## Nb2WS6 (C2/m)
r2SCAN+rVV10 results
CIE L*: 72
a*: -7
b*: 10
chroma C*: 12

## BaHg2Tl2 (P42/mnm)
r²SCAN results
CIE L*: 84
a*: -1
b*: 1
chroma C*: 1

## LaRh2Bi (Pnma)
r²SCAN results
CIE L*: 75
a*: 6
b*: 5
chroma C*: 8

## ordered NiGa0.25Al0.75 (R3)
r²SCAN results
CIE L*: 76
a*: -5
b*: -4
chroma C*: 6

## AgAlSbS4 (Imma)
r²SCAN results
CIE L*: 57
a*: 0.00
b*: -6
chroma C*: 6

## HfRuGa (P-62m)
r²SCAN results
CIE L*: 76
a*: 3
b*: -1
chroma C*: 3

## ScZrAl (P4/nmm)
r²SCAN results
CIE L*: 78
a*: -1
b*: 5
chroma C*: 5

## MgZn2-type KNa2
r²SCAN results
CIE L*: 96
a*: 0.00
b*: 1
chroma C*: 1

## La2NiRh2 (Cmce)
r²SCAN results
CIE L*: 78
a*: 2
b*: 0.00
chroma C*: 2

## ScHf2Ru3 (P-3m1)
r²SCAN results
CIE L*: 75
a*: 2
b*: 5
chroma C*: 5

## Tb2Co2I (P63/mmc)
r²SCAN results
CIE L*: 72
a*: -2
b*: 2
chroma C*: 3

## NiPd4Al5 (P4/mmm)
r²SCAN results
CIE L*: 69
a*: 27
b*: 11
chroma C*: 29

## CaCuGa (Pnma)
r²SCAN results
CIE L*: 81
a*: -2
b*: 0.00
chroma C*: 2

## VMo5Al2 (P-4m2)
r²SCAN results
CIE L*: 81
a*: 1
b*: 1
chroma C*: 1

## Ca2Cu2Sn3 (Cmcm)
r²SCAN results
CIE L*: 77
a*: -2
b*: 0.00
chroma C*: 2

## Ta2VIr (P42/mmc)
r²SCAN results
CIE L*: 85
a*: -2
b*: 1
chroma C*: 2

## LuTl3 (Pm-3m)
r²SCAN results
CIE L*: 89
a*: 1
b*: 7
chroma C*: 7

## AcNiSn2 (Cmcm)
r²SCAN results
CIE L*: 74
a*: 2
b*: 1
chroma C*: 2

## Sr2Rh3IrSn4 (P-4m2)
r²SCAN results
CIE L*: 78
a*: -1
b*: 8
chroma C*: 8

## Cu6ZnIn (Pmm2)
r²SCAN results
CIE L*: 91
a*: 2
b*: 23
chroma C*: 24

## ZrNbW (Imma)
r²SCAN results
CIE L*: 83
a*: -2
b*: 0.00
chroma C*: 2

## Sr2Pt4CuAl3 (P-4m2)
r²SCAN results
CIE L*: 81
a*: -1
b*: 6
chroma C*: 6

## LaY3Pt8 (P3m1)
r²SCAN results
CIE L*: 79
a*: -1
b*: 1
chroma C*: 1

## Mg2Zn3Ga2 (C2/m)
r²SCAN results
CIE L*: 87
a*: 1
b*: -6
chroma C*: 6

## TiGeSi (Fdd2)
r²SCAN results
CIE L*: 76
a*: 1
b*: 0.00
chroma C*: 2

## Sc2Co3Sn (P63/mmc)
r²SCAN results
CIE L*: 79
a*: 3
b*: 1
chroma C*: 3

## NiCu3Ga2 (C2/m)
r²SCAN results
CIE L*: 80
a*: 0.00
b*: 2
chroma C*: 2

## Sc6Ni2Ge (Immm)
r²SCAN results
CIE L*: 76
a*: 0.00
b*: 3
chroma C*: 3

## Zr4C3As (P63/mmc)
r²SCAN results
CIE L*: 70
a*: -1
b*: -2
chroma C*: 2

## Ba2Rh5Ga4 (Fmmm)
r²SCAN results
CIE L*: 76
a*: 2
b*: 6
chroma C*: 7

## U2Co2In (P4/mbm)
r²SCAN results
CIE L*: 81
a*: 0.00
b*: 4
chroma C*: 4

## WRhPt (Imm2)
r²SCAN results
CIE L*: 82
a*: 0.00
b*: -2
chroma C*: 2